Task: estimate the optB88-vdW result for MnSe in P6$_3$/mmc (remark: not the ground state; doubtful).
Answer: lowest Γ-point phonon frequency excluding acoustic modes (imaginary reported as negative) 119.0 cm⁻¹

Q: What does GGA-PBEsol give for ordered AlP$_{0.5}$As$_{0.5}$ in P3m1 (uniaxially strained by -2.4% along [0001], zero transverse strain)?
A: The lowest Γ-point phonon frequency excluding acoustic modes (imaginary reported as negative) is 76.38 cm⁻¹ and the ε$_∞$ (isotropic average) is 8.915.

Q: What does PET-OMat-S+D3(BJ) (machine-learned potential) give for MoSTe in R3m (-1% uniaxial deformation along [1$\bar{1}$00])?
A: The lowest Γ-point phonon frequency excluding acoustic modes (imaginary reported as negative) is 158.2 cm⁻¹.

Task: estimate the PET-OMat-S (machine-learned potential) result for Y2MoN2O2 in P-6m2.
Answer: lowest Γ-point phonon frequency excluding acoustic modes (imaginary reported as negative) -84.64 cm⁻¹

Task: estimate the GGA-PBEsol result for Mg$_3$Sb$_2$P$_4$ in P$\bar{4}$3m.
Answer: lowest Γ-point phonon frequency excluding acoustic modes (imaginary reported as negative) 92.10 cm⁻¹

Q: What does r²SCAN give for MoCSi in I4mm?
A: The lowest Γ-point phonon frequency excluding acoustic modes (imaginary reported as negative) is 165.2 cm⁻¹.

Task: estimate the EAM (force field) result for NiPt$_2$Fe in P4/mmm.
Answer: lowest Γ-point phonon frequency excluding acoustic modes (imaginary reported as negative) 101.5 cm⁻¹

Task: estimate the PET-OMat-S (machine-learned potential) result for VHfN$_2$ in P$\bar{6}$m2.
Answer: lowest Γ-point phonon frequency excluding acoustic modes (imaginary reported as negative) 188.9 cm⁻¹

Q: What does PET-OMat-S (machine-learned potential) give for GeSi3 in P3m1 (+2.4% biaxial strain in the (0001) plane)?
A: The lowest Γ-point phonon frequency excluding acoustic modes (imaginary reported as negative) is 95.70 cm⁻¹.

Q: What does SevenNet-0+D3(BJ) (machine-learned potential) give for Cd$_4$Si$_3$GeN$_8$ in P1?
A: The lowest Γ-point phonon frequency excluding acoustic modes (imaginary reported as negative) is 88.14 cm⁻¹.

Task: estimate the SevenNet-l3i5+D3(BJ) (machine-learned potential) result for AuAsP$_2$Se$_7$ in C2.
Answer: lowest Γ-point phonon frequency excluding acoustic modes (imaginary reported as negative) 24.03 cm⁻¹

Q: What does GGA-PBEsol give for CuKH$_3$ in Pm$\bar{3}$m?
A: The lowest Γ-point phonon frequency excluding acoustic modes (imaginary reported as negative) is 193.6 cm⁻¹.